Computed values

formula; symmetry; case; method; remark; result
triclinic Y8GaAl2; No. 2; neutral native yttrium interstitial, 33-atom cell, chemical potentials of the pure elements; mBEEF; doubtful: it includes the strain energy of another functional's geometry; defect formation energy 1.71 eV
cubic PdAgZn2(110) surface; No. 225; 4.3 Å thick film; DFT-r2SCAN; -; surface energy 1.05 J/m2